Calculated properties

r2SCAN meta-GGA predicts that interstitial hydrogen adjacent to a substitutional carbon impurity in c-Si (net charge -1 e) (remark: such values missed their lab check; one k-point can split like atoms by about 0.3 eV; the frozen core may make Si's shifts 10 to 20% too large) has an initial-state Si 2p binding-energy shift from the perfect crystal (mean over 3 atoms 2.1 Å from the defect's centre) of 0.18 eV, an initial-state Si 2p binding-energy shift from the perfect crystal (one atom 2.6 Å from the defect's centre) of -1.06 eV, an initial-state Si 2p binding-energy shift from the perfect crystal (mean over 4 atoms 3.7 Å from the defect's centre) of -0.14 eV, an initial-state Si 2p binding-energy shift from the perfect crystal (mean over 3 atoms 3.9 Å from the defect's centre, the lower in value of 2 sorts there) of -0.44 eV, an initial-state Si 2p binding-energy shift from the perfect crystal (mean over 3 atoms 3.9 Å from the defect's centre, the higher in value of 2 sorts there) of -0.31 eV and an initial-state Si 2p binding-energy shift from the perfect crystal (one atom 5.9 Å from the defect's centre) of -0.33 eV.